SeTe2 [P1], +1% biaxial strain in the (001) plane; LDA; E_strain: 2.041 meV per atom; avg. in-plane stress (+ = tension): 1.089 GPa
Y2O2Te [I4/mmm], +1.6% biaxial strain in the (110) plane; r2SCAN; E_strain: 4.993 meV per atom; avg. in-plane stress (+ = tension): 2.675 GPa
GaIn3Mg2O8 [R-3m], -1.2% isotropic strain within the (11-20) plane; MACE-MPA-0 (machine-learned potential); E_strain: 2.723 meV per atom; avg. in-plane stress (+ = tension): -2.920 GPa
Cd3MgTe4 [Pmm2], under +1.2% shear between [001] and [010]; WC; E_strain: 0.267 meV per atom; shear stress: 0.208 GPa
GeSi3 [P3m1], -1.2% isotropic strain within the (0001) plane; PBEsol; E_strain: 4.085 meV per atom; avg. in-plane stress (+ = tension): -2.689 GPa
PbBaBO3Br [P3], -2.4% isotropic strain within the (0001) plane; PBEsol; E_strain: 6.659 meV per atom; avg. in-plane stress (+ = tension): -2.001 GPa
Ga4AlSb5 [Imm2], +6.75% shear strain between [001] and [010]; r2SCAN; E_strain: 17.67 meV per atom; shear stress: 2.886 GPa
pyrite-type SnO2, [111] axis strained uniaxially by +1%; PBEsol+D3; E_strain: 0.977 meV per atom; tension-positive uniaxial stress: 2.754 GPa
Al2In2N3As [Pm], -1% isotropic strain within the (001) plane; PET-MAD-S 1.6 (machine-learned potential); E_strain: 2.096 meV per atom; avg. in-plane stress (+ = tension): -2.235 GPa
BaNiF6 [R-3m], +2% uniaxial strain along [1-100]; vdW-DF3-opt2; E_strain: 1.129 meV per atom; tension-positive uniaxial stress: 1.250 GPa
KHS [P21/m], +2.4% isotropic strain within the (001) plane; r2SCAN; E_strain: 3.089 meV per atom; avg. in-plane stress (+ = tension): 0.835 GPa
HfCs2Cl4Br2 [C2/m], +2% isotropic strain within the (100) plane; vdW-DF3-opt1; E_strain: 2.394 meV per atom; avg. in-plane stress (+ = tension): 0.610 GPa
cubic diamond (C), under uniaxial strain of +2.4% in the [111] direction, other dimensions fixed; PET-OMat-S (machine-learned potential); E_strain: 11.10 meV per atom; tension-positive uniaxial stress: 25.44 GPa
Li2H4O2BrI [Pmm2], [001] axis strained uniaxially by +1%; LDA; E_strain: 0.160 meV per atom; tension-positive uniaxial stress: 0.402 GPa
β-MoSi2, under +5.4% shear between [1-100] and [0001]; PET-OMAD-S (machine-learned potential); E_strain: 15.11 meV per atom; shear stress: 6.796 GPa
InKCl3 [R3], +1% isotropic strain within the (0001) plane; PET-OMAD-S (machine-learned potential); E_strain: 0.513 meV per atom; avg. in-plane stress (+ = tension): 0.263 GPa
InLiCs2F6 [P-3m1], under +1.5% shear between [11-20] and [0001]; r2SCAN+rVV10; E_strain: 0.099 meV per atom; shear stress: 0.119 GPa
CdPbNa2Cl6 [R3], [1-100] axis strained uniaxially by +0.5%; PBEsol; E_strain: 0.046 meV per atom; tension-positive uniaxial stress: 0.111 GPa
Cu3Au-type CdPt3, -1.6% isotropic strain within the (001) plane; PET-MAD-S 1.6 (machine-learned potential); E_strain: 4.761 meV per atom; avg. in-plane stress (+ = tension): -3.185 GPa
AlKRbF5 [Pmmm], under +4.5% shear between [010] and [100]; SevenNet-0 (machine-learned potential); E_strain: 1.134 meV per atom; shear stress: 0.461 GPa
c-Zr3N4 [I-43d], -2% biaxial strain in the (001) plane; r2SCAN+SOC; E_strain: 13.02 meV per atom; avg. in-plane stress (+ = tension): -9.847 GPa
D019 SnNi3, -0.8% isotropic strain within the (10-10) plane; SevenNet-l3i5 (machine-learned potential); E_strain: 1.107 meV per atom; avg. in-plane stress (+ = tension): -1.726 GPa
Al2MgO4 spinel [Fd-3m], under uniaxial strain of +2.4% in the [111] direction, other dimensions fixed; LDA; E_strain: 6.504 meV per atom; tension-positive uniaxial stress: 9.193 GPa
orthorhombic SnCd2O4, under uniaxial strain of +2.25% in the [001] direction, other dimensions fixed; PBEsol; E_strain: 5.040 meV per atom; tension-positive uniaxial stress: 5.553 GPa